Computed values

formula & case & theory & remark & result \\
\hline
bimolecular oxidative-addition reaction between Ru(CO)4(g) and HI(g) producing RuHI(CO)4(g) & - & CCSD(T)//ωB97X-D3(BJ) & the same calculation in ωB97M-V missed its lab check on transition metals' reaction enthalpies & reaction enthalpy at 298 K -184.2 kJ/mol \\
the gas-phase reaction CH3CH2SH + Si(O)(OSiH3)3 → CH2CH2SH + Si(OH)(OSiH3)3 & second reactant: a molecular model of a non-bridging oxygen, which is an Si-O radical; surface modeled: silica & PW6B95-D3(BJ)//ωB97X-D3(BJ) & not checked against measurements & reaction enthalpy at 298 K -84.1 kJ/mol \\
gas-phase reaction Hf(tBu)(NMe2)3 → HfH(NMe2)3 + Me2C=CH2 & - & ωB97M-V//PBE0-D3(BJ) & not checked against measurements & reaction enthalpy at 298 K 86.6 kJ/mol; Gibbs energy of reaction at 298 K and 1 bar 33 kJ/mol; Gibbs energy of reaction at 500 K and 1 bar -5 kJ/mol; Gibbs energy of reaction at 700 K and 1 bar -43 kJ/mol \\
exchange reaction TaBr5(g) + Al(CH3)3(g) → Ta(CH3)Br4(g) + Al(CH3)2Br(g) & - & PBE0-D3(BJ)//ωB97X-D3(BJ) & not checked against measurements & reaction enthalpy at 298 K -40.4 kJ/mol \\